Computed values

At the ωB97M-V without VV10//ωB97X-D3(BJ) level, gaseous CaH2 (name: calcium dihydride) shows a μ of 0.08 D.

At the PBE0-D3(BJ)//ωB97X-D3(BJ) level, e + ZnCl(OSiH₃) → SiH₃O + ZnCl+ + 2e (dissociative ionization, gas phase) (remark: not checked against measurements) shows a thermochemical threshold at 0 K of 13.14 eV.

According to rev-vdW-DF2, the reaction cyclo[CH(SiI3)CHCHCHCH]* → (Cp)* + SiI3* on Co/Si-terminated CoSi(100) (remark: not checked against measurements) has a reaction energy for separately adsorbed reactants and products of -1.37 eV.

At the rev-vdW-DF2 level, Sc(CH3NC(CH3)NCH2)(Me-amd) adsorbed on Al/Sc-terminated Al3Sc(111) (Me-amd: N,N'-dimethylacetamidinate) shows a maximum C-N bond length within the adsorbate of 1.46 Å, a maximum Sc-C bond length within the adsorbate of 2.66 Å and a length of the C–C bond in the adsorbed state of 1.50 Å.

According to a collision-limit estimate on ωB97M(2)//PBE0-D3(BJ), the gas-phase reaction [BeH2]2 → 2 BeH2 (remark: not checked against measurements) has a common logarithm of an upper bound on the high-pressure-limit rate constant in s⁻¹ at 200 °C of 2.2, a common logarithm of an upper bound on the high-pressure-limit rate constant in s⁻¹ at 300 °C of 4.6 and a common logarithm of an upper bound on the high-pressure-limit rate constant in s⁻¹ at 400 °C of 6.3.

According to r²SCAN-D4//ωB97X-D3(BJ), the gas-phase dissociative ionization e⁻ + AlMe(NHtBu) → AlMe + NHtBu⁺ (rearranged) + 2 e⁻ (remark: not checked against measurements) has a thermochemical threshold at 0 K of 7.89 eV.

At the HSE06 on r²SCAN geometries level, an O atom (bonded to 4 In; to 3 In without the defect; 2.31 Å from the defect) at an O vacancy (charge +2; the missing O was bonded to 4 In; nearest metals In at 2.1 Å, In at 2.2 Å, In at 2.3 Å, In at 2.3 Å and In at 3.4 Å) in amorphous In-Zn oxide (In:Zn = 5:1) (remark: such values missed their lab check; a learned potential made the glass; includes a lasting rearrangement of the glass) shows a C_Q (e²qQ/h) of ¹⁷O of 4.57 MHz.

According to r²SCAN, a Zn atom (bonded to 4 O at 1.86 to 2.11 Å) in amorphous indium gallium zinc oxide with an atomic ratio of In:Ga:Zn = 2:1:2 (defect-free, quenched sample 4) (remark: such values missed their lab check; a learned potential made the glass) has a C_Q(⁶⁷Zn) of -24.4 MHz and a quadrupolar asymmetry of 0.64.

According to r²SCAN+rVV10, the reaction [C2H3O2]* + MoCl5 → Cl* + [C2H3O2]MoCl4* at a full inhibitor layer of acetic acid (bound by AcOH + OH* → C2H3O2* + H2O; 5.7 per nm²), less one molecule per cell, on wurtzite-structure (B4) CoO(0001) with 5.7 bridging OH per nm², standing in for the native oxide of cobalt (1.40 nm² cell) (remark: not checked against measurements; from a constrained structure, not a true saddle; its electronic state is in doubt) has an ETS relative to the separated reactants of -1.06 eV and an activation barrier relative to the adsorbed state of 0.43 eV.

At the RPBE//rev-vdW-DF2 level, adsorbed NH₂ + adsorbed O → adsorbed NH + adsorbed OH on Si-terminated Mo₃Si(110) (remark: a lower minimum lies just before the saddle) shows a barrier height from the separately adsorbed reactants of 0.66 eV.

According to transition-state theory on RPBE with PBEsol's prefactor, an isolated ruthenium adatom at a B step on Ru(0001) (remark: the same calculation in r2SCAN+rVV10 missed its lab check on barriers; functionals disagree on its spin) has a single-path hop rate of a step-attached adatom along the step foot at 25 °C of 200 s⁻¹, a single-path hop rate of a step-attached adatom along the step foot at 100 °C of 19000 s⁻¹, a single-path hop rate of a step-attached adatom along the step foot at 250 °C of 3.3e+06 s⁻¹ and a single-path hop rate of a step-attached adatom along the step foot at 400 °C of 5.9e+07 s⁻¹.

According to r²SCAN+rVV10, a Si atom (in Cl4Si2; bonded to Cl and Si, and to 2 O of the surface) of the adsorbed product of the step O-H* + O-Si(SiCl3)Cl2* → (O)2Si(SiCl3)Cl* + HCl (earlier: Si2Cl6 binds at O-H and loses Cl as HCl; SiCl3 = trichlorosilyl) on a-InGaZnO₄ functionalized with OH at 6.9 groups/nm² (coverage 0.86 per nm²) (remark: one small patch, and a learned potential made the glass; the surface is metastable, as it has a lower form; the product may have lower forms) has a length of the Si–Cl bond of 2.12 Å, a Si-Si bond distance of 2.33 Å, a distance from Si to the nearest surface O atom of 1.60 Å, a max. Si-O bond length (adsorbate-substrate) of 1.61 Å and a perpendicular height above the outermost heavy atom of the adsorbate-free substrate of 0.1 Å.